DFT results

AlH2(N(CH3)3) adsorbed at the Al-terminated (10-11) face of Ni2Al3 by rev-vdW-DF2 → shortest bond from adsorbate Al to surface Al 2.54 Å, shortest bond from adsorbate Al to surface Ni 2.82 Å, shortest bond from adsorbate H to surface Al 1.72 Å, Al-N bond length within the adsorbate 2.10 Å, C-N bond length within the adsorbate 1.49 Å, longest Al-H bond length within the adsorbate 1.83 Å
AlH(acac) adsorbed on Al-terminated NiAl(100), acac: acetylacetonate by rev-vdW-DF2 → shortest bond from adsorbate Al to surface Al 2.76 Å, shortest bond from adsorbate C to surface Al 2.14 Å, shortest bond from adsorbate O to surface Al 1.84 Å, longest C-C bond length within the adsorbate 1.52 Å, longest Al-O bond length within the adsorbate 1.94 Å, longest C-O bond length within the adsorbate 1.50 Å
adsorbed Al(CH3) on the Al-terminated γ-phase TiAl(110) slab with a preadsorbed C coverage of 11.0 nm⁻², 1.37 nm² of surface per periodic cell by rev-vdW-DF2 (remark: the surface itself rearranges; the layer rearranges into a lower form than its reference; may include a further rebuilding of the surface) → shortest bond from adsorbate Al to surface Al 2.71 Å, shortest bond from adsorbate Al to surface Ti 3.03 Å, Al-C bond length within the adsorbate 1.98 Å, C-H bond length within the adsorbate 1.10 Å